[transition-state theory with Eckart tunneling on ωB97M-V//ωB97X-D3(BJ)] gas-phase oxidative addition Ru(C2H5)Cp(CO) + HF → RuH(C2H5)CpF(CO) (remark: this method missed its lab check on rates; part of the path wasn't followed, so the barrier may be higher; may be far slower at low pressure): log10 of the rate constant in cm³ molecule⁻¹ s⁻¹ (100 °C, high-pressure limit) = -25.3, log10 of the rate constant in cm³ molecule⁻¹ s⁻¹ (200 °C, high-pressure limit) = -22.7, log10 of the rate constant in cm³ molecule⁻¹ s⁻¹ (300 °C, high-pressure limit) = -21.0, log10 of the rate constant in cm³ molecule⁻¹ s⁻¹ (400 °C, high-pressure limit) = -19.7
[transition-state theory with Eckart tunneling on ωB97M-V//ωB97X-D3(BJ)] gas-phase reaction WF6 + SiCl(OSiH3)3 → WClF5 + SiF(OSiH3)3, second reactant: a molecular model of a chloride; surface modeled: silica (remark: not checked against measurements): log10 of the rate constant in cm³ molecule⁻¹ s⁻¹ (100 °C, high-pressure limit) = -33.2, log10 of the rate constant in cm³ molecule⁻¹ s⁻¹ (200 °C, high-pressure limit) = -29.5, log10 of the rate constant in cm³ molecule⁻¹ s⁻¹ (300 °C, high-pressure limit) = -27.1, log10 of the rate constant in cm³ molecule⁻¹ s⁻¹ (400 °C, high-pressure limit) = -25.4